With PBEsol, we obtain for Sn3Ge in C2/m (+0.75% uniaxial strain along [100]) a density of states N(E) averaged over approximately EF ± 0.2 eV of 0.457 states/eV per atom, a strain energy of 0.303 meV/atom and an axial stress under uniaxial loading (tensile positive) of 0.623 GPa.